First-principles data

[TASK] Ga_Si near the Si3N4/GaN polar-face interfaces, 5.0 Å into the amorphous Si3N4 from interface 2, the N face, (000-1), of GaN against Si3N4, at a site bonded to 4 N (remark: one site in one model; involves a charge at which the stack's own anions bond to each other; the same calculation in HSE06 missed its lab check): ε(+1/0) − E_VBM, GaN = 0.96 eV